r2SCAN gives the neutral point defect v_{Pb} (site 3 of 3) in Pb6S5Se [P-3m1, trigonal] (36-atom cell) a mean outward NN displacement Δr around the defect of 0.100 Å and a largest displacement magnitude among host-lattice atoms of 0.152 Å. PBEsol predicts that the neutral point defect Cl_{i} in CsCaMnCl6 [C2, monoclinic] (27-atom cell) has a M_tot per cell of 11 μB and a maximum site-projected spin moment of 3.537 μB.